First-principles data

Crystal & System & Theory & Remark & Surface excess stress parallel to the cell edge of length 5.08 Å (positive values indicate tension) [N/m] & in-plane surface stress normal to the 5.08 Å lattice vector (positive = tensile) [N/m] & Absolute in-plane shear surface stress parallel to the 5.08 Å cell edge [N/m] \\
\hline
a free-standing (100) film of 4 cation layers cut from antipolar orthorhombic (Pbca) ZrO2 & indexed on a 10.1 × 5.3 × 5.1 Å cell, bare & r²SCAN+rVV10 & not checked against measurements & -2.44 & 0.59 & 0.00 \\